gas-phase reaction MoF6 + cyclo[NHSiH2NHSiH2] → Mo(cyclo[NSiH2NHSiH2])F5 + HF, second reactant: a molecular model of a silazane ring of two Si; surface modeled: silicon nitride; PW6B95-D3(BJ)//ωB97X-D3(BJ) (remark: not checked against measurements; a structure keeps a stray imaginary mode); reaction enthalpy at 298 K: -7.6 kJ/mol
gas-phase reaction Ti(NH2)3(NMe2) → Ti(NH2)2(NMe2) + NH2; r2SCAN-D4//PBE0-D3(BJ) (remark: not checked against measurements); bond dissociation enthalpy at 298 K: 360.9 kJ/mol
4H-SiC (space group P6_3mc, #186), point defect Sr_Si, 4H polytype, quasi-cubic (k) Si site, charge -2; r²SCAN; displacement of Sr from the lattice site: 0.03 Å
cation-substituted wurtzite AlN with 12.5 Mg and 12.5 Hf atoms per 100 cation sites and all dopants in every other cation layer perpendicular to the c axis, stress-free, Al36Mg6Hf6N48 cell, single domain; PBEsol (remark: not checked against measurements); elastic constant C11: 309 GPa; elastic constant C12: 131 GPa; elastic constant C13: 116 GPa; elastic constant C33: 264 GPa; elastic constant C44: 90 GPa
gaseous Mo(C6H6)(CO)3, name: (benzene)tricarbonylmolybdenum; binary-encounter-Bethe (BEB) theory on Hartree-Fock orbitals with an ωB97M-V threshold (remark: not checked against measurements; Hartree-Fock's electronic state may differ from DFT's); peak total electron-impact ionization cross section: 25.5 Å²; electron energy at the peak of the ionization cross section: 80 eV
the aqueous cleavage of the Si-O bond of Si(OSiH3)3-OSiH3 (a cluster model of SiO2) by H3PO4, 3 further explicit waters, etchant at 1 mol/L, associative path; ωB97M-V/SMD//B3LYP-D4 (remark: this method missed its lab check); electronic energy of the product complex relative to the separated reactants: -36.3 kJ/mol
AlN(10-10) fully covered with Al-NH2 and N-H groups (one NH2 per top Al, one H per top N), surface N atom (bonded to 2 H and Al, and to Al of the adsorbate; donating 2 H bonds to N; level with the adsorbate-free surface's top heavy atom) beside the adsorbed product of the step N-AlMeCl* + NH3 → N-AlCl(NH2)* + CH4 (earlier: AlMe2Cl monomer binds at N-H and loses Me as CH4), coverage 1.08 per nm²; r2SCAN on r2SCAN+rVV10 geometries (remark: the product may have lower forms); Bader charge of N (ground state): -1.76 e; Bader charge of N (with the core hole, counting its charge): -1.53 e
amorphous oxide of In and Zn in the atomic ratio 5:1, Zn atom (bonded to 4 O; to 5 O without the defect; 2.46 Å from the defect) at interstitial H (charge -1; as a hydroxyl; nearest metals Zn at 2.4 Å, Zn at 2.5 Å, In at 2.7 Å, In at 2.7 Å and In at 3.5 Å); r²SCAN (remark: not checked against measurements; a learned potential made the glass; it may ionize in a larger cell; metals trap two of the electrons, and in HSE06 such forms are almost never as stable as charge +1; includes a lasting rearrangement of the glass; without the cell's charged background, about 0.2 eV higher per unit of positive charge; with the core hole its sign may differ); initial-state Zn 1s binding-energy shift (relative to its element's mean in the defect-free film): 0.18 eV; initial-state Zn 1s binding-energy shift (relative to the same atom without the defect): 0.03 eV
Si(100)-(2×1), with one H on each dimer atom, reaction Si-H* + MoO2Cl2 → Si-MoO2Cl* + HCl (with one of its O inserted into a bond of the surface), 1.18 nm² cell; r2SCAN+rVV10 (remark: not checked against measurements; a structure isn't fully relaxed; other bonds change too); reaction energy (from the separated reactants to the separated products): 0.76 eV; desorption energy of the gaseous product: 0.55 eV
free-standing (112) slab of tetragonal (P42/nmc) ZrO2 with 8 cation layers, indexed on a 3.6 × 3.6 × 5.2 Å cell, with 1 × (3 O replaced by 2 N) on each face per 37 Å² cell; r2SCAN+rVV10 (remark: not checked against measurements; it may have no barrier to the lower form; only metastable); mean cation Bader charge in cation layer 7 (counted from the face with the higher vacuum level): 2.58 e; mean cation Bader charge in cation layer 8 (counted from the face with the higher vacuum level): 2.46 e
amorphous In2O3, O atom (neighbours In at 2.05 Å (which has 5 O), In at 2.09 Å (5 O), In at 2.17 Å (5 O); 2.78 Å from the defect) at an O vacancy (charge +2; the missing O was bonded to 4 In; nearest metals In at 2.1 Å, In at 2.2 Å, In at 2.9 Å, In at 3.0 Å and In at 3.9 Å), 1 eV broadening, energy scale calibrated to ZnO's measured peak; r2SCAN with half a core hole (remark: not checked against measurements; a learned potential made the glass); peak cross-section of the O K-edge absorption (1st of 2 peaks): 1.33 Mb; peak cross-section of the O K-edge absorption (2nd of 2 peaks): 0.90 Mb
non-crystalline SiO2 with 4.1 surface OH groups per square nanometer, MoCl5 adsorbed on a full inhibitor layer of tris(dimethylamino)(methyl)silane (bound by SiMe(NMe2)3 + H* → SiC5H15N2* + C2H7N; 1.4 per nm²), 1.45 nm² cell, gas at 10 Pa; transition-state theory on r2SCAN+rVV10 (remark: not checked against measurements; one patch of a glass that a learned potential made; the adsorbed precursor is ionized, so this holds only at about one per cell; the slab has a lower form; with estimated vibrations); log10 of the equilibrium fractional coverage by the intact molecule, ignoring reactions (400 °C): -7.1
loss of CO⁺ from gaseous Ni(CO)(PH3)⁺ to leave neutral Ni(PH3); ωB97M-V//ωB97X-D3(BJ) (remark: not checked against measurements; unsure, as CCSD(T) disagrees; the double hybrid and the other functionals disagree); dissociation energy at 0 K: 9.76 eV
clean C54-TiSi2(001), reaction Hf(NMe2)4 → C8H23HfN4* + H* (by C-H scission; Hf(NMe2)4 = tetrakis(dimethylamido)hafnium) at a full inhibitor layer of pyridine (bound by pyridine → C5H4N* + H*; 3.8 per nm²), less one molecule per cell,, 1.57 nm² cell, gas at 10 Pa; transition-state theory on optB88-vdW//r2SCAN+rVV10 (remark: not checked against measurements; from a constrained structure, not a true saddle; its electronic state is in doubt; the slab has a lower form; with estimated vibrations); Arrhenius activation energy of the reaction from the adsorbed state (250 °C): 1.78 eV; log10 of the rate constant of the reaction from the adsorbed state in s⁻¹ (250 °C): -9.1; log10 of the reverse rate constant in s⁻¹ (250 °C): 1.8; log10 of the reaction probability per collision (250 °C): -18.0
CCHCHC* → 2 CHC* on N/Ti-terminated TiN(100); optB88-vdW//rev-vdW-DF2 (remark: not checked against measurements); reaction energy (each species adsorbed separately): 0.82 eV
splitting of the Si–O bond of SiF3-OB(OH)2 (a molecular model of borosilicate glass) on reaction with H3PO4 in water, 3 further explicit waters, etchant at 1 mol/L, associative path; ωB97M-V/SMD//B3LYP-D4 (remark: this method missed its lab check); Gibbs energy of the reactant complex relative to the separated reactants (25 °C): 27.8 kJ/mol; Gibbs energy of the first intermediate relative to the separated reactants (adduct, 25 °C): 10.5 kJ/mol; Gibbs energy of the second transition state relative to the separated reactants (Si-O forms and H transfer, 25 °C): 25.3 kJ/mol; Gibbs energy of the second intermediate relative to the separated reactants (adduct, 25 °C): 5.6 kJ/mol; Gibbs energy of the third intermediate relative to the separated reactants (adduct, 25 °C): 14.0 kJ/mol; Gibbs energy of the fourth intermediate relative to the separated reactants (adduct, 25 °C): 25.5 kJ/mol